Simulation summary

formula; system; functional; remark; result
Hf + Os system (two neutral atoms in free space); lowest electronic state found, relative to the separate atoms; scalar-relativistic LDA; not checked against measurements; "interatomic potential energy U(r) at r = 0.45 Å 7224.9 eV; interatomic potential energy U(r) at r = 0.5 Å 5074.5 eV; interatomic potential energy U(r) at r = 0.6 Å 2563.5 eV; interatomic potential energy U(r) at r = 0.7 Å 1376.6 eV; interatomic potential energy U(r) at r = 0.8 Å 772.9 eV; interatomic potential energy U(r) at r = 0.9 Å 443.8 eV"
Ti + Tc system (two neutral atoms in free space); lowest electronic state found, relative to the separate atoms; scalar-relativistic PBE0; not checked against measurements; "interatomic potential energy U(r) at r = 1.2 Å 30.22 eV; interatomic potential energy U(r) at r = 1.3 Å 14.92 eV; interatomic potential energy U(r) at r = 1.4 Å 5.848 eV; interatomic potential energy U(r) at r = 1.5 Å 0.799 eV; interatomic potential energy U(r) at r = 1.6 Å -1.705 eV; interatomic potential energy U(r) at r = 1.8 Å -3.124 eV"
N + Zn system (two neutral atoms in free space); lowest electronic state found, relative to the separate atoms; scalar-relativistic Hartree-Fock; not checked against measurements; "interatomic potential energy U(r) at r = 0.9 Å 50.65 eV; interatomic potential energy U(r) at r = 1 Å 32.80 eV; interatomic potential energy U(r) at r = 1.1 Å 21.74 eV; interatomic potential energy U(r) at r = 1.2 Å 14.16 eV; interatomic potential energy U(r) at r = 1.3 Å 9.115 eV; interatomic potential energy U(r) at r = 1.4 Å 5.919 eV"
Tc + Tl system (two neutral atoms in free space); lowest electronic state found, relative to the separate atoms; scalar-relativistic PBE0; not checked against measurements; "interatomic potential energy U(r) at r = 0.9 Å 452.8 eV; interatomic potential energy U(r) at r = 1 Å 283.7 eV"
Mg + Br system (two neutral atoms in free space); lowest electronic state found, relative to the separate atoms; scalar-relativistic r²SCAN; not checked against measurements; "interatomic potential energy U(r) at r = 2 Å -2.155 eV; interatomic potential energy U(r) at r = 2.2 Å -2.993 eV"
Pd + Te system (two neutral atoms in free space); lowest electronic state found, relative to the separate atoms; scalar-relativistic LDA; not checked against measurements; "interatomic potential energy U(r) at r = 0.35 Å 8979.0 eV; interatomic potential energy U(r) at r = 0.4 Å 6206.8 eV; interatomic potential energy U(r) at r = 0.45 Å 4492.4 eV; interatomic potential energy U(r) at r = 0.5 Å 3342.5 eV; interatomic potential energy U(r) at r = 0.6 Å 1897.5 eV; interatomic potential energy U(r) at r = 0.7 Å 1090.3 eV"
Cr + In system (two neutral atoms in free space); lowest electronic state found, relative to the separate atoms; scalar-relativistic CCSD(T); "not checked against measurements; less sure, as one determinant describes the pair poorly"; "interatomic potential energy U(r) at r = 1.2 Å 68.80 eV; interatomic potential energy U(r) at r = 1.3 Å 46.09 eV"
He + Cs system (two neutral atoms in free space); lowest electronic state found, relative to the separate atoms; scalar-relativistic LDA; not checked against measurements; "interatomic potential energy U(r) at r = 1.4 Å 8.872 eV; interatomic potential energy U(r) at r = 1.5 Å 6.430 eV; interatomic potential energy U(r) at r = 1.6 Å 4.627 eV; interatomic potential energy U(r) at r = 1.8 Å 2.342 eV; interatomic potential energy U(r) at r = 2 Å 1.156 eV; interatomic potential energy U(r) at r = 2.2 Å 0.565 eV"
Sc + Mn system (two neutral atoms in free space); lowest electronic state found, relative to the separate atoms; scalar-relativistic ωB97M-V; not checked against measurements; "interatomic potential energy U(r) at r = 1.1 Å 34.41 eV; interatomic potential energy U(r) at r = 1.2 Å 20.51 eV; interatomic potential energy U(r) at r = 1.3 Å 12.18 eV; interatomic potential energy U(r) at r = 1.4 Å 7.082 eV; interatomic potential energy U(r) at r = 1.5 Å 4.346 eV; interatomic potential energy U(r) at r = 1.6 Å 2.893 eV"
Cr + Ta system (two neutral atoms in free space); lowest electronic state found, relative to the separate atoms; scalar-relativistic CCSD(T); not checked against measurements; "interatomic potential energy U(r) at r = 0.4 Å 4376.5 eV; interatomic potential energy U(r) at r = 0.45 Å 3037.9 eV; interatomic potential energy U(r) at r = 0.5 Å 2165.0 eV; interatomic potential energy U(r) at r = 0.6 Å 1167.8 eV; interatomic potential energy U(r) at r = 0.7 Å 648.0 eV; interatomic potential energy U(r) at r = 0.8 Å 361.1 eV"
Ge + Pd system (two neutral atoms in free space); lowest electronic state found, relative to the separate atoms; scalar-relativistic r²SCAN; not checked against measurements; "interatomic potential energy U(r) at r = 0.7 Å 672.6 eV; interatomic potential energy U(r) at r = 0.8 Å 411.6 eV; interatomic potential energy U(r) at r = 0.9 Å 258.1 eV; interatomic potential energy U(r) at r = 1 Å 162.3 eV; interatomic potential energy U(r) at r = 1.1 Å 100.4 eV; interatomic potential energy U(r) at r = 1.2 Å 60.98 eV"
Ba + Hg system (two neutral atoms in free space); lowest electronic state found, relative to the separate atoms; scalar-relativistic MP2; not checked against measurements; "interatomic potential energy U(r) at r = 1.8 Å 16.61 eV; interatomic potential energy U(r) at r = 2 Å 8.775 eV; interatomic potential energy U(r) at r = 2.2 Å 4.931 eV; interatomic potential energy U(r) at r = 2.4 Å 2.745 eV; interatomic potential energy U(r) at r = 2.6 Å 1.599 eV; interatomic potential energy U(r) at r = 2.8 Å 0.901 eV"
Li + Ga system (two neutral atoms in free space); lowest electronic state found, relative to the separate atoms; scalar-relativistic r²SCAN; not checked against measurements; interatomic potential energy U(r) at r = 2.2 Å -0.650 eV
an isolated pair of neutral Al and Ta atoms; lowest electronic state found, relative to the separate atoms; scalar-relativistic MP2; not checked against measurements; interatomic potential energy U(r) at r = 0.8 Å 270.0 eV
F + F system (two neutral atoms in free space); lowest electronic state found, relative to the separate atoms; scalar-relativistic PBE0; not checked against measurements; "interatomic potential energy U(r) at r = 0.3 Å 861.3 eV; interatomic potential energy U(r) at r = 0.35 Å 596.1 eV; interatomic potential energy U(r) at r = 0.4 Å 417.2 eV; interatomic potential energy U(r) at r = 0.45 Å 294.8 eV; interatomic potential energy U(r) at r = 0.5 Å 210.5 eV; interatomic potential energy U(r) at r = 0.6 Å 108.9 eV"
an isolated pair of neutral I and Hg atoms; lowest electronic state found, relative to the separate atoms; scalar-relativistic MP2; not checked against measurements; "interatomic potential energy U(r) at r = 1.6 Å 28.03 eV; interatomic potential energy U(r) at r = 1.8 Å 11.84 eV; interatomic potential energy U(r) at r = 2 Å 4.541 eV; interatomic potential energy U(r) at r = 2.2 Å 1.335 eV; interatomic potential energy U(r) at r = 2.4 Å 0.052 eV; interatomic potential energy U(r) at r = 2.6 Å -0.341 eV"